First-principles data

The reaction O-SiH2(NMe2)* + H2O → O-SiH2(OH)* + HNMe2 (co-reactant's ligand exchange; following O-H* + SiH2(NMe2)2 → O-SiH2(NMe2)* + HNMe2; the grafted Si is bonded to one O of the surface) on α-cristobalite SiO2(101) with 4.9 single silanols per nm² (1.63 nm² cell) was studied in r2SCAN+rVV10, where its calculated thin-slab E_g including surface states prior to reaction equals 5.31 eV, its calculated transition-state bandgap of the thin slab with surface states included equals 5.95 eV and its calculated thin-slab band gap including surface states after the reaction and removal of any gaseous product equals 6.65 eV.